Simulation summary

compound, symmetry, system, method, remark, result, experimental value
CsCl-type TiRu, -, +2% uniaxial strain parallel to [001], PBE, -, theoretical band gap 0.00 eV, "unstrained TiRu (B2, Pm-3m): band gap = 0 eV (a metal, no gap)"
Tl2LiScF6, Fm-3m, at 6 GPa, MACE-MPA-0 (machine-learned potential), -, B0 66 GPa, -
S, "P3221, no. 154", "under biaxial strain of +1.5% in the (0001) plane, other dimensions fixed", r²SCAN+D3(BJ), -, conduction-band effective mass 0.68 mₑ, -
BaAl2ZrO6, "P4/mmm, no. 123", -, rSCAN, -, orientationally averaged effective hole mass (harmonic average) 1.879 mₑ, -
Ti3NbO8, "P2/m, no. 10", under biaxial strain of -1.5% in the (100) plane, r²SCAN+SOC, doubtful, DOS within ~0.4 eV of EF 0.298 states/eV per atom, -
AlB2-type VB2, "P6/mmm, no. 191", -, optB88-vdW, -, DOS within ~0.2 eV of EF 0.424 states/eV per atom; Fermi velocity averaged over the Fermi surface 4.705 10⁵ m/s, -
Cr4C3N, "Pm-3m, no. 221", at the lattice parameters of Nb4C3N, PBEsol, -, B0 63 GPa, -
ordered Mg0.2Cd0.8Se0.6Te0.4, "R3m, no. 160", -, SCAN, doubtful: it includes the strain energy of another functional's geometry, formation enthalpy -0.72 eV/atom, -
ordered Ga0.5Al0.5P, "R3m, no. 160", under biaxial strain of +1% in the (11-20) plane, PBE, doubtful, conduction-band effective mass 0.39 mₑ, -
Na2YTe2F, "Cmmm, no. 65", -, PBE, -, cell volume per atom 29.0 Å³ per atom, -
PbCdSnTe3, "Cm, no. 8", -, PET-OMat-S (machine-learned potential), -, cell volume per atom 32.8 Å³ per atom, -
NaMg4LaAs4, "P2/m, no. 10", -, PBEsol+D3(BJ), -, theoretical band gap 0.83 eV, -